DFT results

| crystal | symmetry | system | theory | remark | result |
|---|---|---|---|---|---|
| β-Si₃N₄ | - | In_Si center, q = -1, w/o free-carrier scattering, directional avg. | PBEsol (partly with r2SCAN force constants) + T-matrix and Boltzmann transport | the same calculation in r2SCAN missed its lab check on dopants that give free carriers; the defect's scattering is probably a little low; may not be converged in the phonon mesh; rough, as it's largely extrapolated to long waves; this method makes the pure crystal's conductivity far too high | lattice thermal conductivity at 300 K for a defect concentration of 1 × 10²¹ cm⁻³ 17.8 W m-1 K-1 |
| β-Ga₂O₃ | No. 12 | Hᵢ center, q = +1, w/o free-carrier scattering, directional avg. | PBEsol (partly with r2SCAN force constants) + T-matrix and Boltzmann transport | the same calculation in r2SCAN missed its lab check on dopants that give free carriers; the defect's scattering is probably a little low; rough, as an atom is too loosely held to be harmonic | lattice thermal conductivity (LTC) with 1 × 10^17 defects/cm^3 at T = 300 K 17.0 W m-1 K-1; lattice thermal conductivity at 300 K for a defect concentration of 1 × 10¹⁸ cm⁻³ 16.9 W m-1 K-1; κ_L at 300 K with 1 × 10¹⁹ defects/cm³ 16.6 W m-1 K-1; phononic thermal conductivity at 300 K with 1 × 10²⁰ defects per cubic centimeter 14.8 W m-1 K-1; lattice thermal conductivity at 300 K for a defect concentration of 1 × 10²¹ cm⁻³ 10.0 W m-1 K-1 |
| c-In₂O₃ | - | Fe_In center, S6-symmetric In site, charge +2, 3 unpaired electrons, no free-carrier scattering | r2SCAN + T-matrix and Boltzmann transport | this method missed its lab check on dopants that give free carriers; the defect's scattering is probably a little low; leaves out scattering by the defect's spin or reorientation; the change in the bonds probably reaches beyond the atoms calculated | lattice thermal conductivity (LTC) with 1 × 10^17 defects/cm^3 at T = 300 K 13.4 W m-1 K-1; lattice thermal conductivity at 300 K for a defect concentration of 1 × 10¹⁸ cm⁻³ 13.4 W m-1 K-1; κ_L at 300 K with 1 × 10¹⁹ defects/cm³ 13.2 W m-1 K-1; phononic thermal conductivity at 300 K with 1 × 10²⁰ defects per cubic centimeter 12.0 W m-1 K-1; lattice thermal conductivity at 300 K for a defect concentration of 1 × 10²¹ cm⁻³ 7.96 W m-1 K-1 |
| diamond-cubic Ge | No. 227 | H_Ge center, charge state -3, H relaxed off-center, resembling an interstitial–vacancy pair, free-carrier scattering neglected | r2SCAN + T-matrix and Boltzmann transport | this method missed its lab check on dopants that give free carriers; rough, as it's largely extrapolated to long waves; rough, as its electronic state depends on the k-points; rough, as an atom is too loosely held to be harmonic; sensitive to a small gap between the defect's levels | lattice thermal conductivity at 300 K for a defect concentration of 1 × 10²¹ cm⁻³ 6.17 W m-1 K-1 |
| wurtzite GaN | - | Cr_Ga center, defect conc. 1E20/cm3, q = +1, 2 unpaired e⁻, directional avg., excl. free-carrier scattering | PBEsol (partly with r2SCAN force constants) + T-matrix and Boltzmann transport | the same calculation in r2SCAN missed its lab check on dopants that give free carriers; the defect's scattering is probably a little low; leaves out scattering by the defect's spin or reorientation; the change in the bonds probably reaches beyond the atoms calculated; from a small supercell, whose images affect the defect strongly | lattice thermal conductivity at 300 K with defect scattering from force-constant changes only 186 W m-1 K-1 |
| 4H-SiC | - | W_C center, 4H polytype, C(h) site, neutral, W relaxed off-site into an interstitial-vacancy-like configuration, defect concentration 1×10²⁰ cm⁻³, directionally averaged | PBEsol (partly with r2SCAN force constants) + T-matrix and Boltzmann transport | the same calculation in r2SCAN missed its lab check; from a small supercell, whose images affect the defect strongly | 300 K lattice thermal conductivity with phonon MFPs boundary-limited to 20 nm 19.9 W m-1 K-1; 300 K lattice thermal conductivity with phonon MFPs boundary-limited to 100 nm 34.5 W m-1 K-1; 300 K lattice thermal conductivity with phonon MFPs boundary-limited to 1000 nm 48.5 W m-1 K-1 |
| alpha-Al2O3 | R-3c | interstitial Fe, charge +2, no free-carrier scattering, 1e20 defects/cm³, averaged over directions | PBEsol (partly with r2SCAN force constants) + T-matrix and Boltzmann transport | the same calculation in r2SCAN missed its lab check on dopants that give free carriers; the defect's scattering is probably a little low | LTC at 300 K with the defect modelled as massless and altering only the interatomic force constants 30.3 W m-1 K-1 |
| zinc-blende InP | - | V_P, defect charge +1, carrier-phonon scattering not included | PBEsol (partly with r2SCAN force constants) + T-matrix and Boltzmann transport | the same calculation in r2SCAN missed its lab check on dopants that give free carriers; the defect's scattering is probably a little low; a lower structure may have been missed; this charge state may not be the stable one; rough, as an atom is too loosely held to be harmonic | lattice thermal conductivity (LTC) with 1 × 10^17 defects/cm^3 at T = 300 K 50.2 W m-1 K-1; lattice thermal conductivity at 300 K for a defect concentration of 1 × 10¹⁸ cm⁻³ 44.4 W m-1 K-1; κ_L at 300 K with 1 × 10¹⁹ defects/cm³ 27.4 W m-1 K-1; phononic thermal conductivity at 300 K with 1 × 10²⁰ defects per cubic centimeter 11.1 W m-1 K-1 |
| C | Fd-3m | H on C's site, charge +1, H relaxed off the site, no free-carrier scattering, 1e20 defects/cm³ | r2SCAN + T-matrix and Boltzmann transport | this method missed its lab check on dopants that give free carriers | 300 K lattice thermal conductivity with phonon MFPs boundary-limited to 20 nm 60.2 W m-1 K-1; 300 K lattice thermal conductivity with phonon MFPs boundary-limited to 100 nm 154 W m-1 K-1; 300 K lattice thermal conductivity with phonon MFPs boundary-limited to 1000 nm 319 W m-1 K-1 |
| zinc-blende GaAs | F-43m | Pb on Ga's site, charge +1, no free-carrier scattering, 1e20 defects/cm³ | HSE06 (partly with r2SCAN force constants) + T-matrix and Boltzmann transport | the same calculation in r2SCAN missed its lab check on dopants that give free carriers; the defect's scattering is probably a little low; from a small supercell, whose images affect the defect strongly | 300 K lattice thermal conductivity with phonon MFPs boundary-limited to 20 nm 5.93 W m-1 K-1; 300 K lattice thermal conductivity with phonon MFPs boundary-limited to 100 nm 11.4 W m-1 K-1; 300 K lattice thermal conductivity with phonon MFPs boundary-limited to 1000 nm 18.3 W m-1 K-1 |
| wurtzite ZnO | P63mc | P on O's site, neutral, 1 unpaired electron, 1e20 defects/cm³ | HSE06 (partly with r2SCAN force constants) + T-matrix and Boltzmann transport | the same calculation in r2SCAN missed its lab check; leaves out scattering by the defect's spin or reorientation; the change in the bonds probably reaches beyond the atoms calculated | phonon thermal conductivity normal to the c-axis at 300 K 28.2 W m-1 K-1; lattice thermal conductivity along the c axis at 300 K 31.7 W m-1 K-1 |
| wurtzite InN | - | Sb_In center, q = +2, w/o free-carrier scattering, directional avg. | HSE06 (partly with r2SCAN force constants) + T-matrix and Boltzmann transport | the same calculation in r2SCAN missed its lab check on dopants that give free carriers; the defect's scattering is probably a little low | lattice thermal conductivity (LTC) with 1 × 10^17 defects/cm^3 at T = 300 K 132 W m-1 K-1; lattice thermal conductivity at 300 K for a defect concentration of 1 × 10¹⁸ cm⁻³ 131 W m-1 K-1; κ_L at 300 K with 1 × 10¹⁹ defects/cm³ 122 W m-1 K-1; phononic thermal conductivity at 300 K with 1 × 10²⁰ defects per cubic centimeter 86.2 W m-1 K-1; lattice thermal conductivity at 300 K for a defect concentration of 1 × 10²¹ cm⁻³ 40.3 W m-1 K-1 |
| ZnInGaO₄ | No. 160 | Zr_In center, orientationally averaged, ordered configuration, +1 charge state, without scattering by free carriers | PBEsol (partly with r2SCAN force constants) + T-matrix and Boltzmann transport | the same calculation in r2SCAN missed its lab check on dopants that give free carriers; the defect's scattering is probably a little low; the change in the bonds probably reaches beyond the atoms calculated; the real, disordered material conducts heat much less well | lattice thermal conductivity (LTC) with 1 × 10^17 defects/cm^3 at T = 300 K 23.2 W m-1 K-1; lattice thermal conductivity at 300 K for a defect concentration of 1 × 10¹⁸ cm⁻³ 23.2 W m-1 K-1; κ_L at 300 K with 1 × 10¹⁹ defects/cm³ 23.1 W m-1 K-1; phononic thermal conductivity at 300 K with 1 × 10²⁰ defects per cubic centimeter 22.1 W m-1 K-1; lattice thermal conductivity at 300 K for a defect concentration of 1 × 10²¹ cm⁻³ 17.7 W m-1 K-1 |
| rutile GeO2 | P42/mnm | Y on Ge's site, charge -1, no free-carrier scattering, 1e20 defects/cm³, averaged over directions | PBEsol (partly with r2SCAN force constants) + T-matrix and Boltzmann transport | the same calculation in r2SCAN missed its lab check on dopants that give free carriers; the defect's scattering is probably a little low; rough, as an atom is too loosely held to be harmonic | lattice thermal conductivity at 300 K with defect scattering from force-constant changes only 35.1 W m-1 K-1 |
| BN | No. 216 | Ga_B center, electrically neutral | PBEsol (partly with r2SCAN force constants) + T-matrix and Boltzmann transport | the same calculation in r2SCAN missed its lab check | lattice thermal conductivity (LTC) with 1 × 10^17 defects/cm^3 at T = 300 K 864 W m-1 K-1; lattice thermal conductivity at 300 K for a defect concentration of 1 × 10¹⁸ cm⁻³ 829 W m-1 K-1; κ_L at 300 K with 1 × 10¹⁹ defects/cm³ 682 W m-1 K-1; phononic thermal conductivity at 300 K with 1 × 10²⁰ defects per cubic centimeter 361 W m-1 K-1; lattice thermal conductivity at 300 K for a defect concentration of 1 × 10²¹ cm⁻³ 111 W m-1 K-1 |
| zinc-blende GaP | F-43m | C on P's site, charge -1, no free-carrier scattering, 1e20 defects/cm³ | r2SCAN + T-matrix and Boltzmann transport | this method missed its lab check on dopants that give free carriers; the defect's scattering is probably a little low | lattice thermal conductivity at 300 K with defect scattering from force-constant changes only 78.8 W m-1 K-1 |